Computed values

rev-vdW-DF2 run on MoNbS₂Se₂ in P3m1, trigonal, point defect I_Se (next to 3 Nb), 1 in every 8 substituted finished: density of states N(E) averaged over approximately EF ± 0.4 eV = 0.317 states/eV per atom
HSE06 hybrid DFT run on Ag₃Cu₂IrNi in Cm, monoclinic finished: density of states N(E) averaged over approximately EF ± 0.4 eV = 0.416 states/eV per atom, mixing energy relative to IrNiCu₅ and IrNiAg₅ in the Cm structure = 54.41 meV per atom
HSE06 hybrid DFT run on Y2IrIn in P4/mmm, Hg substituting for In, 1 in 8 finished: density of states N(E) averaged over approximately EF ± 0.4 eV = 0.452 states/eV per atom
DFT (PBEsol) run on RuV₂ in P3̄m1, trigonal (remark: doubtful: the average over energy may be far from the value at the Fermi level itself, and can even change the other way) finished: density of states N(E) averaged over approximately EF ± 0.4 eV = 0.731 states/eV per atom
HSE06 hybrid DFT run on CrFeTa₂ in Fm3̄m, cubic finished: density of states N(E) averaged over approximately EF ± 0.4 eV = 0.184 states/eV per atom
DFT (PBEsol) run on NiPt₃ in P6̄m2, hexagonal, point defect Va_Ni⁰, 36-site supercell finished: density of states N(E) averaged over approximately EF ± 0.4 eV = 1.506 states/eV per atom, DOS spin polarization near EF = -33.00 %, total magnetic moment per cell = 12.82 Bohr magnetons, largest local magnetic moment (spin contribution) = 0.897 Bohr magnetons
r2SCAN meta-GGA run on Ge₄HfMo₁₁ in Immm, orthorhombic, near configuration finished: density of states N(E) averaged over approximately EF ± 0.4 eV = 0.466 states/eV per atom
optPBE-vdW run on HfInScZn in P4mm, tetragonal, point defect Ag_Zn, 1 in every 8 substituted finished: density of states N(E) averaged over approximately EF ± 0.4 eV = 0.817 states/eV per atom